PET-MAD-S 1.6 (machine-learned potential) run on orthorhombic RuWO₅ (Amm2), (110) facet, film thickness 5.4 Å finished: surface energy σ = 0.57 J m⁻²
PBEsol run on HfZrTi2N4 (P4mm), (110) surface, 11.0 Å film finished: surface energy σ = 1.43 J m⁻²
LDA run on stannite Ag₂CdGeSe₄, (100) facet, film thickness 8.8 Å (remark: doubtful: it includes the strain energy of another functional's geometry) finished: surface energy σ = 0.70 J m⁻²
PBEsol run on rhombohedral BeHgS₂ (R3m), (112̄0) facet, film thickness 7.5 Å finished: surface energy σ = 0.17 J m⁻²
PBEsol run on trigonal Ba₂Ag (P3̄m1), (101̄0) facet, film thickness 12.3 Å finished: surface energy σ = 0.44 J m⁻²
PET-OMAD-S (machine-learned potential) run on tetragonal LaGa₃Al (I4mm), (100) facet, film thickness 4.5 Å finished: surface energy σ = 0.66 J m⁻²
r2SCAN run on CsCl-type uranium monoarsenide, (110) facet, film thickness 12.2 Å (remark: doubtful: it includes the strain energy of another functional's geometry) finished: surface energy σ = 0.89 J m⁻²
LDA run on Ga5PSb4 (Imm2), (100) surface, 8.5 Å film (remark: doubtful: it includes the strain energy of another functional's geometry) finished: surface energy σ = 0.67 J m⁻²
HSE06 run on Sc5PS4 (Immm), (001) surface, 9.1 Å film (remark: doubtful: it includes the strain energy of another functional's geometry) finished: surface energy σ = 1.13 J m⁻²
SCAN+rVV10 run on monoclinic KCaBrI₂ (P2₁/m), (100) facet, film thickness 17.5 Å (remark: doubtful: it includes the strain energy of another functional's geometry) finished: surface energy σ = 0.24 J m⁻²
HSE06 run on rock-salt lead polonide, (110) facet, film thickness 9.3 Å (remark: doubtful: it includes the strain energy of another functional's geometry) finished: surface energy σ = 0.21 J m⁻²
PBEsol run on MoSi2-type Au₂Al (I4/mmm), (101) facet, film thickness 6.2 Å finished: surface energy σ = 1.37 J m⁻²